Computed values

| compound | symmetry | functional | electron band mass [m_0] |
|---|---|---|---|
| Sr2PbZrO6 | Fm-3m | PBEsol | 0.38 |
| ordered Ga0.75Al0.25P | P3m1 | r2SCAN | 0.30 |